Computed values

Crystal	Symmetry	Case	Functional	Remark	Result
gas-phase reaction Ba(dmae)2 → Ba(dmae) + dmae	-	dmae: 2-dimethylaminoethoxo	r²SCAN-D4//PBE0-D3(BJ)	not checked against measurements	bond strength as the dissociation enthalpy at T = 298 K 390.6 kJ/mol
Co(iPr-dad)2 adsorbed on Co/Si-terminated CoSi(100)	-	iPr-dad: 1,4-diisopropyl-1,4-diazabutadiene	detailed balance with unit sticking on r²SCAN+rVV10//rev-vdW-DF2	the same calculation in rev-vdW-DF2 missed its lab check on binding energies; the energy of spin polarization is rev-vdW-DF2's; an adsorbed state has a lower form, perhaps behind a barrier; the slab's lower magnetic state isn't used	log10(k_d/s⁻¹) for desorption at 200 °C 0.5; log10(k_d/s⁻¹) for desorption at 300 °C 4.4; log10(k_d/s⁻¹) for desorption at 400 °C 7.1
β-Si3N4 (0001) surface with OH and NH densities of 6.0 and 6.0 nm⁻², respectively	-	reaction O-H* + Hf(NMe2)4 → O-Hf(NMe2)3* + HNMe2 (first ligand exchange), 1.50 nm² cell	RPBE//r²SCAN+rVV10	not checked against measurements	E_ads of the unreacted molecule (negative = bound) 1.13 eV; reaction energy ΔE, separated reactants → separated products -0.54 eV; pre-desorption reaction energy, from separated reactants to adsorbed products 0.19 eV; desorption energy of the gaseous product -0.73 eV
dehydrated amorphous SiO2 surface exposing strained silicon atoms and bearing 1.4 free OH groups per square nanometer	-	C atom (in C3H8N; bonded to 2 H, N and C; one of 2 alike) of reacted Hf(NEtMe)4 (split into C6H16HfN2 (on O and Si) and 2 × C3H8N (on Si)), coverage 0.69 per nm²	r²SCAN ΔSCF on r²SCAN+rVV10 geometries	not checked against measurements; one small patch, and a learned potential made the glass; the surface is metastable, as it has a lower form; other products may be lower	ΔBE(C 1s) vs. gas-phase TEMAHf (reference C bonded to 2 H, N and C) 0.32 eV; initial-state part of the C 1s shift (relative to C bonded to 2 H, N and C in gaseous Hf(NEtMe)4) 0.87 eV; final-state (screening) part of the C 1s shift (relative to C bonded to 2 H, N and C in gaseous Hf(NEtMe)4) -0.55 eV
thermal ALD of NiSi on Ni/Si-terminated NiSi(111) from Ni(iPr-dad)2, then SiHCl3, then H2	-	doses: 10 Pa for 2 s then 100 Pa for 10 s then 100 Pa for 10 s, with 5 s purges, iPr-dad: 1,4-diisopropyl-1,4-diazabutadiene	a mean-field microkinetic model on optB88-vdW//rev-vdW-DF2 (worse than guessing on published processes)	this model missed its lab check; growth from the precursor alone may be false; the model has no sink for the precursor's carbon, so any that stays limits growth; some by-products' volatility is assumed; no growth of NiSi, with solid Si3N4 favoured; that may be false, as this functional puts deposition too far uphill	net areal density of Ni atoms added per cycle at 100 °C 0.00 atoms/nm²; net areal density of Si atoms added per cycle at 100 °C 0.00 atoms/nm²
V_O in amorphous In-Ga-Zn-O (In:Ga:Zn = 1:3:6 at. ratio)	-	154-atom sample no. 5	HSE06 (relaxed in HSE06) + transition-state theory with r²SCAN prefactors	a learned potential made the glass; not checked against measurements	log10 D (cm²/s) at 100 °C, q = +2 -22.8; log10 D (cm²/s) at 200 °C, q = +2 -18.2; log10 D (cm²/s) at 300 °C, q = +2 -15.2; log10 D (cm²/s) at 400 °C, q = +2 -13.1
transition state for the gas-phase ligand-exchange reaction ScBr3 + SiH2Cl2 → ScBr2Cl + SiH2BrCl	-	singlet path	ωB97X-D3(BJ)	-	r_Sc–Br (breaking bond) 2.54 angstrom; Mayer bond order for the Sc-Br bond being cleaved 0.67; r_Si–Cl (breaking bond) 2.36 angstrom; Mayer bond order for the Si-Cl bond being cleaved 0.62; length of the developing scandium–chlorine bond 2.43 angstrom; Sc–Cl Mayer bond order (forming bond) 0.61
melt-quenched amorphous InGaZnO4 (quench rate 270 K/ps)	-	metal with a share of the trapped electrons at interstitial H (charge -1; with two electrons trapped on metals)	LAK ΔSCF on r²SCAN geometries	not checked against measurements; a learned potential made the glass; some sites include a lasting rearrangement of the glass; most sites are probably less stable than at charge +1	dispersion (1 s.d.) of gallium 2p core-level shifts among the 8 such sites occupied by gallium 0.28 eV
chlorinated monoclinic HfO2(-111), with 9.2 Cl per nm²	-	reaction Hf* + Cl* + C2H6(g) → Hf(C2H5)* + HCl(g) at a top Hf atom (originally bonded to 4 O and 3 Cl), 1.31 nm² cell	r²SCAN+rVV10	not checked against measurements; includes the strain of a crowded layer; may include a rearrangement of the surface	reaction energy ΔE for taking up the ligand 1.98 eV
O in-diffusion at Si-terminated tetragonal MoSi2(112)	-	the most weakly bound atom of an adsorbed layer of 4.8 O atoms/nm² (4 per cell), with the others left on the surface, from its most stable site on the surface to that up to 2.15 Å deep	BEEF-vdW on rescaled rev-vdW-DF2 geometries	not checked against measurements; a lower route may have been missed	overall barrier height excluding zero-point energy 2.63 eV
cubic tantalum monocarbide	Fm-3m	vacancy-assisted Al migration, on C's site, paired with a vacancy of C	r²SCAN	not checked against measurements	solute–vacancy binding energy (positive = attractive) 0.17 eV
ZrCl4 adsorbed on Si0.5Ge0.5(100), with OH on each dimer's Si and H on its Ge, on alternate sides of the row	-	coverage 0.82 per nm², intact	HSE06-D3//r²SCAN+rVV10	not checked against measurements; one random arrangement of the alloy	adsorbate binding energy E_b (more negative = stronger binding) -1.36 eV
Al(C2H5)Cp adsorbed on Al/Rh-terminated RhAl(110)	-	-	optB88-vdW//rev-vdW-DF2	the same calculation in rev-vdW-DF2 missed its lab check	formation energy relative to Al(s), CH4(g) and H2(g) 4.66 eV
reaction Sc(acac)2* → Sc(acac)* + acac* on Sc/Si-terminated ScSi(010) (axes c < a < b)	-	acac: acetylacetonate	r²SCAN+rVV10//rev-vdW-DF2	the same calculation in rev-vdW-DF2 missed its lab check; the program warned about an electronic state; only an estimate, as no saddle converged	E_TS − E_IS, with the adsorbed reactant as initial state 2.19 eV
glassy Ga2O3	-	metal atom (of those within 4 Å) whose 1s level changes most at interstitial H (charge +1)	LAK ΔSCF on r²SCAN geometries	not checked against measurements; a learned potential made the glass; some sites include a lasting rearrangement of the glass	dispersion (1 s.d.) of gallium 2p core-level shifts among the 16 such sites occupied by gallium 0.31 eV
fluorinated silica glass (SiOF) at 7 at.% F (simulated as Si36F8O68)	-	one H2 molecule, at one cell's bottleneck, in a ring of 11 Si and 11 O atoms, centred 2.19 Å from the nearest atom of the undisturbed glass, closest contact H to O 2.29 Å	r²SCAN+rVV10	not checked against measurements; the glass is a bond-switching model	energy barrier for permeation from the gas phase to the highest saddle point on the most favourable path through the glass 0.19 eV; migration energy E_m (deepest site to the peak of the lowest-barrier path across the glass) 0.31 eV; ΔZPE (permeation barrier) 0.10 eV
wz-AlN:B (16.7 at.% of cations) with B in unbroken [0001] columns	-	stress-free, Al40B8N48 cell	LDA	-	static dielectric constant perpendicular to c at fixed strain 8.57; static dielectric constant along c at fixed strain 10.00
gas-phase reaction Ni(iPr-dad)2 → Ni(iPr-dad) + iPr-dad	-	iPr-dad: 1,4-diisopropyl-1,4-diazabutadiene	ωB97M-V//PBE0-D3(BJ)	not checked against measurements; spin-contaminated; a ground state's spin is unsure	ΔH_rxn at 298 K 241.4 kJ/mol
amorphous Ta2O5 with 4.7 OH/nm², functionalized by O-H* + MoF6 → O-MoF5* + HF	-	reaction MoF5* + H2 → MoHF4* + HF, 1.27 nm² cell, gas at 10 Pa	transition-state theory on r²SCAN+rVV10	not checked against measurements; a lower path may exist; one patch of a glass that a learned potential made; the precursor's own reaction is doubtful; the slab has a lower form	k_B T² d ln k/dT for the reaction from the adsorbed state at 250 °C 1.37 eV; log₁₀ of the Arrhenius prefactor for the surface reaction starting from the adsorbed state, in s⁻¹, at 250 °C 9.8; log10 of the first-order rate constant for reaction of the adsorbed species, in s⁻¹, at 250 °C -3.4; lg(k_rev/s⁻¹), T = 250 °C 10.7; log10 γ (γ = reaction probability per collision) at 250 °C -16.3
a-Al2O3 (7.2 OH/nm²)	-	GeH4 adsorbed, 1.11 nm² cell	rev-vdW-DF2//r²SCAN+rVV10	not checked against measurements; includes a surface proton's move; one patch of a glass that a learned potential made; the slab has a lower form	molecular ΔE_ads (negative for binding) -0.33 eV
zinc-blende GaAs	F-43m	Bi on As's site, neutral	HSE06 (partly with r²SCAN force constants) + T-matrix and Boltzmann transport	the same calculation in r2SCAN missed its lab check	defect concentration giving Δκ_L/κ_L,0 = −10% at 300 K 5.8e+18 cm^-3; defect concentration giving Δκ_L/κ_L,0 = −50% at 300 K 1.4e+20 cm^-3
amorphous 3:1:2 indium-gallium-zinc oxide	-	O atom (bonded to 1 In, 1 Ga and 2 Zn at 1.94 to 2.24 Å), defect-free, quenched sample 1	r²SCAN	such values missed their lab check; a learned potential made the glass	C_Q(¹⁷O) 2.91 MHz; asymmetry parameter of the nuclear quadrupole interaction 0.20
Ruddlesden-Popper Sr3Ti2O7 with 1 Al for Ti and 1 Nb for Ti in 2 formula units	-	lowest arrangement found, stress-free, space group Amm2, the ideal Ruddlesden-Popper cell's axes a ≤ b, single domain at 0 K and fixed strain	LDA	the same calculation in r2SCAN+rVV10 missed its lab check	Tr(ε_static)/3 43.3; static κ along the a axis 54.8; static dielectric tensor component ε_bb 54.8; static k value in the c direction 20.3
W	Im-3m	solute Cu on the (110) surface, unreconstructed, with the step along [1-11], on the vicinal (5 4 -1) surface with terraces 11.6 Å wide, one Cu per 8.2 Å of step, with Cu attached to the step as an adatom	GGA-PBEsol	-	Δz above the unrelaxed step-edge atoms -0.30 angstrom; lateral distance from the unrelaxed step edge (positive towards the lower terrace) 2.40 angstrom; shortest copper-tungsten distance 2.46 angstrom
gas-phase reaction TaEtCl4 → TaHCl4 + C2H4	-	-	PBE0-D3(BJ)	not checked against measurements; the saddle lies below the separated products	ΔH‡_298K for a single step 111.0 kJ/mol; single-step entropy of activation, ΔS‡, at 298 K and 1 bar -16 J/(mol K)
(111)-oriented CoSi2 with a bare surface ending in the atomic planes Si, Co, Si	-	surface Co atom (bonded to 7 Si, and to Si of the adsorbate; 0.5 Å below the adsorbate-free surface's top heavy atom) beside reacted SiH2I2 (split into SiH2 (on Co and Si) and 2 × I (on Co and Si)), coverage 0.91 per nm²	PBEsol ΔSCF on r²SCAN+rVV10 geometries	its lab check passed, but had no case like this; other products may be lower	Co 2p3/2 CLS relative to the substrate component 0.00 eV
NiPr2 neutral loss (GeCl3(NiPr2)⁻ → GeCl3⁻, gas phase)	-	-	ωB97M-V//ωB97X-D3(BJ)	not checked against measurements	reaction energy for dissociation at 0 K 0.50 eV
hydroxylated bixbyite In2O3(111), with 3.4 bridging OH per nm²	-	band of the bend of OH bonded to three In (the higher in wavenumber of 2 such; 3 modes per cell), 1.8 nm² cell	r²SCAN+rVV10	not checked against measurements	absolute IR intensity A per cell (E-field perpendicular to the surface) 0.3 km/mol
P21/c HfO2 co-doped with 12.5% Y on the cation sublattice and 6.25% F on the anion sublattice	-	stress-free, one quasi-random Hf28Y4O60F4 cell	HSE06	not checked against measurements	calculated energy band gap (counting any defect levels) 5.88 eV
TaBr3/ε-TaN(10-11) (N-terminated surface)	-	-	rev-vdW-DF2	-	zero-point energy change on adsorption (ΔZPE) 0.03 eV; net charge of the adsorbed species by Bader analysis -0.23 e; ΔΦ (after minus before adsorption) at one adsorbate per 1.12 nm² -0.10 eV; ω_max of the adsorbate (harmonic) 199 cm⁻¹
monoclinic (P21/c) HfO2 with Sn on 18.8% of the cation sites	-	stress-free, one quasi-random Hf26Sn6O64 cell	r²SCAN+rVV10	-	ε_r^S (static, mean) 17.7; minimum principal static dielectric constant (clamped, constant strain) 14.2; intermediate principal component of the static permittivity tensor (clamped) 18.0; greatest principal value of the static relative permittivity tensor at zero strain change 21.0
Mo(111): cyclo[CH2CH2CH2CH2CHCH]* → cyclo[CH2CH2CH2CHCHCH]* + H*	-	-	harmonic transition-state theory on r²SCAN+rVV10//rev-vdW-DF2	the same calculation in rev-vdW-DF2 missed its lab check on barriers	base-10 logarithm of the forward reaction rate constant in s⁻¹ at 200 °C 10.9; base-10 logarithm of the forward reaction rate constant in s⁻¹ at 300 °C 11.4; base-10 logarithm of the forward reaction rate constant in s⁻¹ at 400 °C 11.7; common logarithm of the rate constant of the back reaction in s⁻¹ per site, at 300 °C and unit coverages 7.0; log10 of the probability of reaction per surface impingement from the gas at 300 °C 0.0